1. indium gallium zinc oxide (R3m), neutral gallium monovacancy, 28-site supercell, all Δμ = 0 relative to the elemental phases: PET-OMat-S (machine-learned potential) formation energy 8.18 eV
2. Sc3InGa2N6 (Cm), neutral Ga vacancy (site 2 of 2), 24-atom cell, from the pure elements: r2SCAN+rVV10 formation energy 6.55 eV
3. Y₃Sc₂AlN₆ (P3m1), neutral nitrogen monovacancy (site 1 of 6), 36-site supercell, all Δμ = 0 relative to the elemental phases: PBE formation energy 2.47 eV
4. MgCaZnO3 (P3m1), neutral Zn vacancy, 24-atom cell, from the pure elements: r2SCAN (remark: doubtful: it includes the strain energy of another functional's geometry) formation energy 5.90 eV
5. TiNb₂TaC₄ (P2/m), neutral niobium monovacancy (site 1 of 2), 32-site supercell, all Δμ = 0 relative to the elemental phases: PBE formation energy 4.87 eV
6. PbSnO₂ (P4mm), neutral tin-on-lead antisite defect, 32-site supercell, all Δμ = 0 relative to the elemental phases: SevenNet-0 (machine-learned potential) (remark: doubtful: it includes the strain energy of another functional's geometry) formation energy -0.31 eV
7. CuGa2SiN4 (P-6m2), neutral N vacancy (next to 3 Cu), 32-atom cell, from the pure elements: PBEsol formation energy -0.21 eV
8. CsCl-type AgY, neutral silver monovacancy, in the yttrium-rich limit, using a cell of 32 atoms: LDA (remark: doubtful: it includes the strain energy of another functional's geometry) formation energy 0.97 eV
9. Cd₂Zn₃S₅ (Cm), neutral sulfur monovacancy (site 1 of 5), 30-site supercell, all Δμ = 0 relative to the elemental phases: PBE (remark: doubtful: it includes the strain energy of another functional's geometry) formation energy 1.45 eV
10. Mo4SSe4Te3 (P3m1), neutral Se-on-S antisite, 48-atom cell, from the pure elements: r2SCAN+D3(BJ) formation energy 0.33 eV
11. Nb3Rh (Pm-3n), neutral Rh-on-Nb antisite, 32-atom cell, Rh-rich: PET-OMat-S (machine-learned potential) formation energy -0.43 eV
12. Ta₂NbN₃ (Pmc2₁), neutral niobium-on-tantalum antisite defect (3-fold site), 24-site supercell, all Δμ = 0 relative to the elemental phases: PET-OMat-S (machine-learned potential) formation energy 0.13 eV
13. Hf₂ZrMoPb₂ (C2/m), neutral zirconium-on-lead antisite defect, 36-site supercell, all Δμ = 0 relative to the elemental phases: PW91 (remark: doubtful: it includes the strain energy of another functional's geometry) formation energy 1.24 eV
14. Ta₅NbN₆ (Pm), neutral nitrogen monovacancy (site 6 of 6), 24-site supercell, all Δμ = 0 relative to the elemental phases: SevenNet-0 (machine-learned potential) formation energy 1.96 eV
15. MgCd2Zn3O6 (Cm), neutral O interstitial, 36-atom cell, from the pure elements: PBE+D3 (remark: doubtful: it includes the strain energy of another functional's geometry) formation energy 0.89 eV
16. CuFeTi2O6 (R3), neutral Cu vacancy, 40-atom cell, from the pure elements: r2SCAN (remark: doubtful: it includes the strain energy of another functional's geometry) formation energy 0.11 eV
17. Mo₅As₄ (I4/m), neutral arsenic monovacancy, in the molybdenum-rich limit, using a cell of 27 atoms: PET-MAD-S 1.6 (machine-learned potential) formation energy 2.19 eV
18. SnGe₂N₄ (Imma), neutral germanium monovacancy (6-fold site), 28-site supercell, all Δμ = 0 relative to the elemental phases: LDA (remark: doubtful: it includes the strain energy of another functional's geometry) formation energy 6.96 eV
19. SiGe5N8 (Pm), neutral Ge vacancy (site 2 of 5), 28-atom cell, from the pure elements: SevenNet-l3i5 (machine-learned potential) formation energy 9.05 eV
20. Li2AgAl3O6 (C2/m), neutral O vacancy (site 3 of 3), 36-atom cell, from the pure elements: SevenNet-l3i5 (machine-learned potential) formation energy 7.24 eV
21. NbMo2CN2 (P3m1), neutral H interstitial, 24-atom cell, from the pure elements: PBEsol (remark: doubtful: it includes the strain energy of another functional's geometry) formation energy 0.71 eV
22. Pb₄SnS₅ (Immm), neutral lead monovacancy (site 2 of 2), 30-site supercell, all Δμ = 0 relative to the elemental phases: PET-OMat-S (machine-learned potential) formation energy 1.48 eV
23. yttrium oxyselenide (P3̄m1), neutral copper interstitial, 30-site supercell, all Δμ = 0 relative to the elemental phases: AM05 (remark: doubtful: it includes the strain energy of another functional's geometry) formation energy 2.58 eV
24. Ba₂ZrTiO₆ (P4mm), neutral titanium monovacancy, 40-site supercell, all Δμ = 0 relative to the elemental phases: LDA formation energy 16.58 eV